Ba1 Fe1 La1 Mg2 (P4/mmm), -1% equibiaxial strain in (001); r2SCAN meta-GGA; volume: 27.9 Å3/atom